Q: What does r2SCAN meta-GGA give for Ta_Ti (next to 2 Au, 6 Ga and 4 Ti) in AuGa5Ti6 (#71) (1 of 18 replaced)?
A: The ΔE_sub is 0.6 eV.

Task: estimate the AM05 result for Al_Zn in CaF5Zn (#15) (1 of 4 replaced) (remark: doubtful: it includes the strain energy of another functional's geometry).
Answer: ΔE_sub -7.5 eV

Task: estimate the PET-MAD-S 1.6 (machine-learned potential) result for F_N in chalcopyrite-type CuN2P (1 of 16 replaced).
Answer: ΔE_sub 0.2 eV

Q: What does r²SCAN+D3(BJ)-ATM give for Na_Zn in ilmenite O3SnZn (1 of 8 replaced)?
A: The ΔE_sub is 1.7 eV.

Q: What does N12 give for Zn_Al in AlIn2Zr3 (#123) (1 of 4 replaced) (remark: doubtful: it includes the strain energy of another functional's geometry)?
A: The ΔE_sub is 0.5 eV.

Q: What does HSE06 hybrid DFT give for Mo_Ge in Ge (#164) (1 of 36 replaced) (remark: doubtful: it includes the strain energy of another functional's geometry)?
A: The ΔE_sub is 2.8 eV.

Q: What does HSE06 hybrid DFT give for As_Si in Ge11Si (#5) (1 of 4 replaced) (remark: doubtful)?
A: The ΔE_sub is 0.8 eV.

Q: What does SOGGA give for La_Sc in B2Rh5Sc2Ti (#127) (1 of 8 replaced) (remark: doubtful: it includes the strain energy of another functional's geometry)?
A: The ΔE_sub is 1.9 eV.